{"compound": "CoMg₂H₅ (100) surface", "space_group": "I4mm", "system": "spin polarization neglected", "method": "r²SCAN", "E_surf [J/m²]": 0.80}
{"compound": "ZnFe₃B₂", "space_group": "C2/m", "method": "r²SCAN", "shear modulus [GPa]": 113, "tensile modulus [GPa]": 283}
{"compound": "BaAlSiH", "space_group": "P3m1", "method": "r²SCAN", "average volume per atom [Å³/atom]": 21.2}
{"compound": "L12 Ni₃Ge (111) surface", "space_group": "Pm3̄m", "method": "r²SCAN", "E_surf [J/m²]": 1.81}
{"compound": "AlLiRb₂F₆ (111) surface", "space_group": "Fm3̄m", "method": "r²SCAN", "E_surf [J/m²]": 0.33}
{"compound": "AgSbTe", "space_group": "Pnma", "method": "HSE", "calculated band gap Eg [eV]": 0.15}
{"compound": "Ga₂Ta₃Hf", "space_group": "Fmm2", "method": "r²SCAN", "K0 [GPa]": 183}
{"compound": "Cu₂CaP₂", "space_group": "I4/mmm", "method": "r²SCAN", "calculated band gap Eg [eV]": 0.00}
{"compound": "VInO₃", "space_group": "Pnma", "method": "r2SCAN+U", "calculated band gap Eg [eV]": 0.94}
{"compound": "Mn₂MgS₄", "space_group": "I4₁/amd", "method": "r²SCAN", "maximum local magnetic moment [μ_B]": 3.63, "μ0M [T]": 0.00, "ferromagnetic stabilization energy relative to the lowest competing magnetic order [meV per magnetic atom]": -44}
{"compound": "ZrBiO₄", "space_group": "P1̄", "method": "r²SCAN", "density [g/cc]": 7.60, "formation energy with respect to competing phases [meV per atom]": 44, "cohesive energy (E_coh) [eV/atom]": 5.60}
{"compound": "orthorhombic Fe₃B (121) surface", "space_group": "Pnma", "method": "r²SCAN", "E_surf [J/m²]": 2.73}
{"compound": "Nb2CoB2", "space_group": "Immm", "method": "PBEsol+DMFT at 600 K with a fixed double counting, paramagnetic", "PM-state E_gap (DMFT) [eV]": 0.0, "m*/m_band (DMFT)": 1.22, "γ per formula unit (DMFT) [mJ/(mol K²)]": 10.1, "maximum instantaneous local moment along a single axis (DMFT) [μ_B]": 1.69, "largest screened local moment along one axis from paramagnetic DMFT [μ_B]": 0.19}
{"compound": "FeTc₂Si", "space_group": "Fm3̄m", "method": "r²SCAN", "magnetization M [μB/atom]": 0.00}
{"compound": "LiBH₃", "space_group": "C2/m", "method": "HSE", "calculated min. direct gap [eV]": 6.53}
{"compound": "Ru₇Ta (0001) surface", "space_group": "P6̄m2", "method": "r²SCAN", "E_surf [J/m²]": 2.60}
{"compound": "VY₃O₆", "space_group": "R3̄", "method": "r2SCAN+U", "volumetric strain ΔV/V0 due to filling with Li [%]": 1.7, "mean lithium intercalation potential [V]": 0.02, "energy above competing phases after full Li insertion [meV per atom]": 80, "lithium uptake in atoms per formula unit": 0.5, "average binding energy Eb of Li inserted into the lattice voids [eV]": 0.02}
{"compound": "Gd₂Ce₈O₁₉", "space_group": "P4̄m2", "method": "r2SCAN+U", "K0 [GPa]": 170}
{"compound": "CuBaSF", "space_group": "P4/nmm", "method": "r2SCAN, at 300 K with vibrations", "vibrationally corrected r²SCAN volume at room temperature [Å³/atom]": 19.43}
{"compound": "Ru₂Sr₃O₇", "space_group": "I4/mmm", "method": "r²SCAN", "shear modulus [GPa]": 81, "tensile modulus [GPa]": 206}
{"compound": "SnRb₂O₂", "space_group": "P2₁2₁2₁", "method": "HSE", "calculated min. direct gap [eV]": 3.02}
{"compound": "Sn₃Mn₂O₈", "space_group": "P6₃mc", "method": "HSE", "calculated band gap Eg [eV]": 1.88}
{"compound": "InMgF₅", "space_group": "C2/c", "method": "HSE", "calculated band gap Eg [eV]": 6.96}
{"compound": "Co₄MnTh", "space_group": "P6̄m2", "method": "r²SCAN", "K0 [GPa]": 142}
{"compound": "Ba2NbO3N", "space_group": "Pnma", "method": "r²SCAN", "density [g/cc]": 5.44, "formation energy with respect to competing phases [meV per atom]": 81, "cohesive energy (E_coh) [eV/atom]": 5.98}
{"compound": "Ni₃Ca₅ (001) surface", "space_group": "I4/mcm", "system": "spin polarization neglected", "method": "r²SCAN", "vacuum work function [eV]": 3.07}
{"compound": "In₈IrSc₂", "space_group": "P4/mmm", "method": "the RPA on formation and cohesion (on r2SCAN's orbitals)", "remark": "from fcc In", "ACFDT-RPA formation energy [eV/atom]": -0.33}
{"compound": "WC-type MoC (202̄1) surface", "method": "r²SCAN", "E_surf [J/m²]": 3.42}
{"compound": "3C-SiC", "space_group": "F-43m", "method": "HSE", "calculated min. direct gap [eV]": 5.72, "experiment": "smallest direct gap 6.0 eV (cubic, 300 K)"}
{"compound": "MoCu₃Te₄", "space_group": "P4̄3m", "method": "r2SCAN+rVV10", "maximum local magnetic moment [μ_B]": 0.77, "μ0M [T]": 0.06, "magnitude of the spin polarisation of the Fermi-level density of states [%]": 100, "ferromagnetic stabilization energy relative to the lowest competing magnetic order [meV per magnetic atom]": 26}
{"compound": "alpha-As₂Te₃", "method": "r2SCAN+D4", "formation energy [eV/atom]": 0.00, "experiment": "formation enthalpy -37.7 kJ/mol (monoclinic, 298.15 K)"}
{"compound": "Pt₂CsS₃", "space_group": "R3̄m", "method": "HSE", "calculated min. direct gap [eV]": 2.20, "calculated fundamental gap including spin–orbit effects [eV]": 2.07}